Computed values

- rutile SnO2 (P42/mnm), Al on Sn's site next to In on Sn's site, in its lowest form at each charge: DD-r²SCAN (remark: the supercell may bias an open shell's anisotropy; not checked against measurements) slope of the formation energy with tensile biaxial strain in the (001) plane (charge -1, Fermi level at the valence band top) 4 meV/%, slope of the formation energy with tensile strain under uniaxial stress along [100] (charge -1, Fermi level at the valence band top) 1 meV/%
- β-Ga2O3 (C2/m), Zn on Ga's site next to Zr on Ga's site, in its lowest form at each charge: DD-r²SCAN (remark: the supercell may bias an open shell's anisotropy; not checked against measurements) slope of the formation energy with tensile biaxial strain in the (001) plane (charge +1, Fermi level at the valence band top) -245 meV/%, slope of the formation energy with tensile strain under uniaxial stress along [100] (charge +1, Fermi level at the valence band top) -73 meV/%
- rock salt magnesium oxide, Li dopant on a Mg site complexed with a B dopant on a Mg site, lowest-energy configuration for each charge state: HSEsol (remark: the supercell may bias an open shell's anisotropy; not checked against measurements) slope of the formation energy with tensile biaxial strain in the (001) plane (charge +1, Fermi level at the valence band top, minimum over orientations) -21 meV/%, slope of the formation energy with tensile biaxial strain in the (001) plane (charge +1, Fermi level at the valence band top, maximum over orientations) -15 meV/%, slope of the formation energy with tensile strain under uniaxial stress along [110] (charge +1, Fermi level at the valence band top, minimum over orientations) -38 meV/%, slope of the formation energy with tensile strain under uniaxial stress along [110] (charge +1, Fermi level at the valence band top, maximum over orientations) 23 meV/%
- monoclinic zirconia, Nb dopant on a Zr site complexed with a N dopant on an O site, lowest-energy configuration for each charge state: DD-r²SCAN (remark: the pair may not be bound; the supercell may bias an open shell's anisotropy; not checked against measurements) slope of the formation energy with tensile biaxial strain in the (001) plane (charge -2, Fermi level at the valence band top) -119 meV/%, slope of the formation energy with tensile strain under uniaxial stress along [100] (charge -2, Fermi level at the valence band top) -121 meV/%
- theta-alumina, N dopant on an O site complexed with a Mg dopant on an Al site, lowest-energy configuration for each charge state: HSE06 (remark: the pair may not be bound; the supercell may bias an open shell's anisotropy; not checked against measurements) slope of the formation energy with tensile biaxial strain in the (001) plane (charge -1, Fermi level at the valence band top) -197 meV/%, slope of the formation energy with tensile strain under uniaxial stress along [100] (charge -1, Fermi level at the valence band top) -45 meV/%
- hexagonal lanthanum oxide (P3̄m1, no. 164), N dopant on an O site complexed with a Ge dopant on a La site, lowest-energy configuration for each charge state: HSE06 (remark: the supercell may bias an open shell's anisotropy; not checked against measurements) slope of the formation energy with tensile biaxial strain in the (001) plane (charge +3, Fermi level at the valence band top) 83 meV/%, slope of the formation energy with tensile strain under uniaxial stress along [100] (charge +3, Fermi level at the valence band top, minimum over orientations) -72 meV/%, slope of the formation energy with tensile strain under uniaxial stress along [100] (charge +3, Fermi level at the valence band top, maximum over orientations) 76 meV/%
- ordered Hf₀.₅Zr₀.₅O₂ (Pc, no. 7), Ti dopant on a Hf site complexed with an Al dopant on a Zr site, ordered alloy, ground-state structure in each charge state: DD-r²SCAN (remark: the pair may not be bound; the supercell may bias an open shell's anisotropy; not checked against measurements) slope of the formation energy with tensile biaxial strain in the (001) plane (charge -3, Fermi level at the valence band top) -10 meV/%, slope of the formation energy with tensile strain under uniaxial stress along [100] (charge -3, Fermi level at the valence band top) 12 meV/%
- zircon (ZrSiO₄), vacant O site complexed with an Al dopant on a Si site, lowest-energy configuration for each charge state: DD-r²SCAN (remark: the supercell may bias an open shell's anisotropy; not checked against measurements) slope of the formation energy with tensile biaxial strain in the (001) plane (charge +2, Fermi level at the valence band top) -105 meV/%, slope of the formation energy with tensile strain under uniaxial stress along [100] (charge +2, Fermi level at the valence band top, minimum over orientations) -69 meV/%, slope of the formation energy with tensile strain under uniaxial stress along [100] (charge +2, Fermi level at the valence band top, maximum over orientations) -31 meV/%